Computed values

ferroelectric orthorhombic HfO₂, In_{Hf}, total magnetization (μB): 2 for q = +1, 1 for q = 0 / r2SCAN meta-GGA (remark: the same atoms are lower as another defect; one charge would lose its carrier to a band; such values missed their lab check) / ħΩ (charge +1, +1/0 configuration coordinate) 21 meV / ΔE_rel at q = 0, initial geometry q = +1 0.79 eV / S_HR in charge state 0, from the geometry of charge state +1 21 / ħΩ (charge 0, +1/0 configuration coordinate) 29 meV / full width at half maximum of the emission band at 0 K for electron capture at charge +1 0.41 eV